LDA predicts that BrMoTe4 [P-1] (at 4 gigapascals) (remark: doubtful) has a CBM effective mass of 0.33 m_e.
LDA gives GaO3Sc [C2/m] (shear strain of +3.38% between the [001] and [010] directions) a CBM effective mass of 0.44 m_e.
LDA predicts that C2HfSi [P63mc] has a CBM effective mass of 0.47 m_e.
GFN1-xTB (tight binding) predicts that zinc-blende copper monobromide ((111) plane strained biaxially by +1%) has a CBM effective mass of 0.33 m_e. In experiments on unstrained CuBr (F-43m), the electron mass is 0.28 m_e.
PBE gives B4N3P [Cm] (shear strain of +3.6% between the [010] and [100] directions) (remark: doubtful) a CBM effective mass of 0.56 m_e.
PBE predicts that rhombohedral barium metatitanate ((10-10) plane strained biaxially by +1.6%, remaining dimensions unchanged) has a CBM effective mass of 2.21 m_e. When unstrained BaTiO3 (P4mm) is measured, the electron mass is 6.5 m_e.
MS2 gives LuO3Sb [R-3] a CBM effective mass of 0.64 m_e.
PBEsol predicts that low-cristobalite gallium(III) phosphate has a CBM effective mass of 0.54 m_e.
LDA predicts that H2LiO2P [C2/m] has a CBM effective mass of 1.07 m_e.
PBEsol gives ilmenite cadmium metastannate ((11-20) plane strained biaxially by +1.5%) a CBM effective mass of 0.16 m_e.
PBE+D3(BJ) gives Br6CsGe2Rb [P4/mmm] a CBM effective mass of 0.14 m_e.
PBEsol predicts that Sr2TiSnO6 [P4/mmm] (remark: doubtful) has a CBM effective mass of 0.64 m_e.
PBE predicts that MgO3Sn2 [P3m1] (remark: doubtful: the gap is so narrow that the bands may be inverted) has a CBM effective mass of 0.47 m_e.
LDA predicts that BiIn3O6 [R3] ((0001) plane strained biaxially by -1%) has a CBM effective mass of 0.76 m_e.
PBE predicts that rubidium hexafluorostannate(IV) (Rb2SnF6) [P-3] (shear strain of +3.6% between the [0001] and [1-100] directions) has a CBM effective mass of 0.71 m_e.
PBE+D3 gives Cd2SSe [R3m] a CBM effective mass of 0.08 m_e.